crystal; space group; case; functional; remark; result
Al3B2As5; Imm2; (100) surface, 5.6 Å film; GAM; -; surface energy 0.62 J/m²
ScPt2Zn; I-4m2; neutral Sc-on-Pt antisite (site 2 of 2), 36-atom cell, from the pure elements; HSE06 hybrid DFT; doubtful: it includes the strain energy of another functional's geometry; defect formation energy 0.87 eV
PbFrSb; C2/m; (010) slab, 9.2 Å thin film; r2SCAN meta-GGA; -; density of states within about 0.2 eV of the Fermi level 0.231 states/eV per atom
Sn₅Ge₄Si₃; Pm; neutral vacancy on the silicon sublattice (next to 4 Sn), 24-atom simulation cell; r2SCAN meta-GGA; -; "mean outward shift of the defect site's first shell of neighbours -0.407 Å; largest shift of a host atom 1.183 Å"